1. TiTaB3(001) (space group Cmcm, #63), 6.1 Å film: HSE03 work function φ 4.26 eV
2. FeRhCo2 (space group I-4m2), (100) surface, 3.6 Å film: HSE06 work function φ 4.31 eV
3. orthorhombic Pd2Sn(010), 6.5 Å film: BLYP work function φ 4.09 eV
4. WMoS4, scandium dopant on a molybdenum site in a sheet, 1 in 6: HSE06 work function φ 5.79 eV